## Br-atom loss on electron ionization of gaseous PtBr3 (products: PtBr2⁺ + Br + 2 e⁻)
PBE0-D3(BJ)//ωB97X-D3(BJ) results
remark: not checked against measurements; a ground state's spin is unsure
thermodynamic threshold energy at 0 K: 11.65 eV

## clean (100)-oriented TiN surface, reaction [CH3O]* + Hf(NMe2)4 → NMe2* + [CH3O]Hf(NMe2)3 (Hf(NMe2)4 = tetrakis(dimethylamido)hafnium) at a full inhibitor layer of trimethoxy(propyl)silane (bound by Si(nPr)(OMe)3 → SiC5H13O2* + CH3O*; 1.7 per nm²), in-plane cell area 1.78 nm²
optB88-vdW//r2SCAN+rVV10 results
remark: not checked against measurements; an unconfirmed saddle; its electronic state is in doubt
activation barrier relative to the adsorbed state: 1.13 eV

## clean (111) surface of iridium, O atom (bonded to C and Al, and to Ir of the surface) of intact adsorbed AlMe2(OiPr), coverage 0.98 × 10¹⁴ cm⁻²
PBEsol ΔSCF on r2SCAN+rVV10 geometries results
remark: its lab check passed, but had no case like this; partly dissociated, with a bond stretched by over 18%
binding energy Eb of the oxygen 1s level with respect to the Fermi energy after calibration to one experimental line: 531.20 eV

## amorphous In-Zn oxide (In:Zn = 1:1), O atom (bonded to 3 In and 1 Zn; 2.63 Å from the defect) at interstitial H (charge -1; as H on metal; nearest metals In at 1.8 Å, Zn at 1.9 Å, In at 2.5 Å, In at 2.8 Å and Zn at 2.8 Å)
HSE06 on r2SCAN geometries results
remark: such values missed their lab check; a learned potential made the glass; usually not the lowest form at this charge
¹⁷O QCC (C_Q): -1.98 MHz

## amorphous Ga-Zn oxide (Ga:Zn = 5:1), Ga atom (neighbours O at 1.90, 1.90, 1.94, 1.95 and 2.00 Å; nearest metal Ga at 2.98 Å; 4.97 Å from the defect) at an O vacancy (charge +1; the missing O was bonded to 1 Ga and 2 Zn; nearest metals Ga at 1.9 Å, Zn at 2.3 Å, Zn at 2.5 Å, Ga at 3.3 Å and Ga at 3.5 Å)
LAK on r2SCAN geometries results
remark: a learned potential made the glass; this form is never the stable one in HSE06
s contribution to the local spin moment in the PAW sphere: 0.004 electrons
spin-up minus spin-down p occupancy of the atom's PAW sphere: 0.003 electrons
local d spin magnetization in the PAW sphere: 0.001 electrons

## HfZrO4 in Pc, interstitial S, an ordered alloy, in the lowest form on its migration path
DFT-HSE06 results
remark: a rival form or path lies close; not checked against measurements
relaxation volume ΔV_rel of the +2 charge state, Fermi energy at the valence band edge: 14.6 Å³
trace of the relaxation volume tensor for q = +2, EF at the CBM: 18.1 Å³

## SiCl2F2/Mo3Si(110) (Si-terminated)
rev-vdW-DF2 results
F-Si bond length of the adsorbed species: 1.58 angstrom
maximum Si-Cl bond length within the adsorbate: 2.03 angstrom

## silicon-doped wurtzite AlN (6.25% of the cation sites) with 2.08% compensating cation vacancies, (0001) film, in-plane biaxial strain 0%, a single quasi-random Al44Si3N48 configuration
DFT (LDA) results
remark: the same calculation in r2SCAN+rVV10 missed its lab check
high-frequency dielectric constant perpendicular to the c axis: 4.47
extraordinary component of the high-frequency dielectric tensor, E ∥ c: 4.68

## bare ruthenium(0001), reaction Hf(NMe2)4 → C8H23HfN4* + H* (by C-H scission; Hf(NMe2)4 = tetrakis(dimethylamido)hafnium) at a full inhibitor layer of isopropanol (bound by iPrOH → C3H7O* + ½ H2; 3.8 per nm²), less one molecule per cell,, 1.57 nm² surface unit cell, gas-phase pressure of 10 Pa
transition-state theory on optB88-vdW//r2SCAN+rVV10 results
remark: not checked against measurements; the inhibitors move aside, over an unknown barrier; with estimated vibrations
Arrhenius activation energy referenced to the adsorbed state at 250 °C: 0.02 eV
log k (base 10, k in s⁻¹) for the surface reaction from the adsorbed state at 250 °C: 13.0
log10 γ (γ = reaction probability per collision) at 250 °C: -5.3

## gas-phase dissociative electron attachment e⁻ + C2HF3 → CF2=CH + F⁻, parent molecule: trifluoroethylene
CCSD(T)//ωB97X-D3(BJ) results
remark: not checked against measurements
thermodynamic threshold energy at 0 K: 1.77 eV

## cubic diamond (C), substitutional Hf atom (HfC), total magnetic moment 1 μB for q = +1 and 0 μB for q = 0
DD-r2SCAN + one-dimensional multiphonon theory with HSE06 coupling results
remark: from an extrapolated curve; such values missed their lab check badly, and real capture can be far faster
hole capture cross section by direct multiphonon emission at room temperature for the defect in charge state 0: 9.7e-16 cm²

## 0°-aligned MoSe2 bilayer undergoing interlayer slip from AbA-BcB to AbA-CaC stacking, in-plane lattice strained -4% along both axes, site letters run upward, cations lowercase and anions uppercase
r2SCAN+rVV10 results
remark: not checked against measurements
FK-model line energy of a shear stacking boundary: 0.923 eV/nm
energy per unit length of a tensile strain soliton (FK model): 1.470 eV/nm
tensile DW width (FK model): 7.73 nm

## O vacancy near the amorphous HfO2/amorphous In3GaZn2O8 interface, 0.4 Å into the amorphous HfO2 from interface 1, at a site bonded to 2 Hf + 1 In + 1 Zn, Fermi level at the VBM of amorphous In3GaZn2O8, against O2 molecules
DFT-HSE06 results
remark: one site in one model; not checked against measurements
formation energy for a defect charge of +1: 2.19 eV
formation energy for a defect charge of 0: 3.86 eV

## a 3-atom Ti cluster on bare α-Al2O3(0001), lowest flat-lying form
r2SCAN+rVV10 results
shortest Ti-Ti bond length in the cluster: 2.61 angstrom
minimum distance to surface O atoms: 2.08 angstrom
net Bader charge of the cluster: 2.99 e
total Hirshfeld spin moment of the cluster: 5.2 Bohr magnetons
adhesion energy from a single-point free-cluster reference at the supported geometry (positive if bound): 9.16 eV

## ScAl7N8 in No. 8, substitutional Ag on the Sc site (AgSc), alloy with ordered site occupancies
DFT-HSE06 results
luminescence band width at room temperature for capture of an electron by the defect with charge -1: 0.52 eV

## β-Si3N4 in No. 176, Sn interstitial migration, path: the lowest for long-range travel along one line, charge 0
DFT-PBEsol results
remark: not checked against measurements
minimum eigenvalue of ΔPij = Pij(saddle) − ⟨Pij(ground state)⟩, averaged over orientations, P being the elastic dipole tensor (positive for expansion): -2.3 eV
intermediate principal value of the saddle-point elastic dipole tensor relative to the orientation-averaged ground state (positive = expansive): 0.0 eV
maximum eigenvalue of the elastic dipole difference P_saddle − ⟨Pgs⟩, with ⟨ ⟩ the average over orientations (positive = expansive): 0.0 eV

## CoAl in No. 221, cobalt atoms randomly occupying aluminum lattice sites, 11.8 per 100 lattice sites, i.e. 24% of the Al sublattice, ferromagnetic initialization
LDA on PBEsol geometries results
density of states at the Fermi level: 0.99 states/(eV atom)

## bare tungsten(110), reaction [C4H7O]* + Mo(CO)6 → [C4H7O]Mo(CO)5* + CO at a full inhibitor layer of butanal (bound by butanal → C4H7O* + ½ H2; 4.0 per nm²), 1.48 nm² surface unit cell, gas-phase pressure of 10 Pa
transition-state theory on r2SCAN+rVV10 results
remark: not checked against measurements; from a constrained structure, not a true saddle; with estimated vibrations
lg(A/s⁻¹) for the forward reaction of the adsorbed reactant, T = 250 °C: 10.0
log k (base 10, k in s⁻¹) for the surface reaction from the adsorbed state at 250 °C: -7.2

## reaction cyclo[CCCHCHCHCH]* → CCHCHCHCHC* on Si-terminated TiSi(210) (axes b < c < a)
r2SCAN+rVV10//rev-vdW-DF2 results
remark: not checked against measurements
ΔE_rxn (species adsorbed separately): -0.10 eV

## α-cristobalite SiO2(101) slab with single (Q3) silanols at a coverage of 4.9 nm⁻², N atom (in C2H8NOSi; bonded to 2 C and Si) of the adsorbed product of the step O-SiH(NMe2)2* + H2O → O-SiH(NMe2)(OH)* + HNMe2 (earlier: SiH(NMe2)3 binds at O-H and loses NMe2 as HNMe2), coverage 0.61 × 10¹⁴ cm⁻²
r2SCAN on r2SCAN+rVV10 geometries results
remark: the product may have lower forms
Bader charge on N in the ground state: -1.56 e
q_Bader(N) with the core hole (hole charge included): -1.33 e
Bader electrons gained by the adsorbate upon core-hole creation (overestimates the charge transfer): 0.08

## otherwise H-passivated (110) surface of Si, band of the Si-H stretch of SiH2 bonded to Cl and Si (2 modes per cell) at the reacting site before the step SiH2Cl* → SiH* + HCl(g) (at two bonded surface atoms (Si-SiH2Cl and Si-H)), 1.3 nm² per periodic cell
DFT-PBEsol results
intensity-weighted centroid of the harmonic frequencies: 2147 cm^-1

## the gas-phase reaction SnFCl3 → SnCl3 + F
PBE0-D3(BJ) results
Sn-F bond distance to the departing ligand in the reactant complex: 1.894 angstrom
total WMBO to the leaving ligand: 0.61
relaxed force constant of the bond that breaks: 410 N/m
q_Bader(leaving ligand) in the reactant: -0.70 e
electronic dissociation energy to unrelaxed fragments: 447 kJ/mol

## TiAl in No. 123, C bound to the Al vacancy, C coordinated by 4 Ti and 1 Al, vacancy formation energy included, C from CH4 releasing H2, removed Al referenced to elemental Al
r2SCAN+rVV10 on rescaled r2SCAN geometries results
remark: not checked against measurements; run without spin, though r2SCAN would give the crystal moments
heat of solution without zero-point correction: 3.38 eV
solution energy including r2SCAN zero-point energy: 2.83 eV

## a free-standing (010) film of 6 cation layers cut from polar orthorhombic (Pca21) ZrO2, polar axis c, with 4 H2O taken up on each face per 27 Å² cell
r2SCAN+rVV10 results
remark: not checked against measurements; some molecules are loosely bound and turn easily; sensitive to the arrangement of H
mean d(M–O_4c) on the higher-E_vac face: 2.19 angstrom
average Bader charge of O bonded to 4 cations at the surface with the higher vacuum level: -1.35 e
average bond length of OH bonded to 1 cation on the surface with the higher vacuum level: 2.02 angstrom
mean net charge per OH from Bader analysis (bound to 1 cation, higher-vacuum-level face): -0.66 e
mean bond length of OH with 2 nearest-neighbour cations at the face of higher vacuum energy: 2.15 angstrom
avg. Bader charge of 2-fold cation-coordinated OH on the slab face with higher E_vac: -0.68 e